Calculated properties

ScP3O9 in Cc
functional: r2SCAN meta-GGA
remark: signs depend on the cell's orientation
Pockels coefficient (r42): 1.03 pm/V
Pockels coefficient (r23): 0.88 pm/V
Pockels coefficient (r11): 0.57 pm/V
Pockels coefficient (r13): -0.41 pm/V
Pockels coefficient (r33): -0.30 pm/V
Pockels coefficient (r21): 0.30 pm/V